Simulation summary

Crystal	Symmetry	Case	Method	Remark	Result
Al	Fm-3m	V on Al's site at the 1/2⟨110⟩ 60° dislocation, Burgers vector 1/2⟨110⟩, line along ⟨110⟩, glide plane (111), one defect per 8.5 Å of line	r2SCAN on PBEsol geometries	this method missed its lab check	binding energy to the dislocation (positive if they attract) 0.02 eV
an N dangling bond (backed by three Ga) with added F near the interface of SiO2 on the polar faces of Al0.25Ga0.75N	-	1.1 Å into the Al0.25Ga0.75N from interface 2, the N face, (000-1), of Al0.25Ga0.75N against SiO2	DFT (r2SCAN)	one site in one model; a lower structure may be missing; the passivant doesn't stay bonded at the defect; the defect moves or rebonds away from this site; the same calculation in HSE06 missed its lab check	transition level above valence band of Al0.25Ga0.75N (0/-1) 1.68 eV; transition level above valence band of Al0.25Ga0.75N (-1/-2) 2.04 eV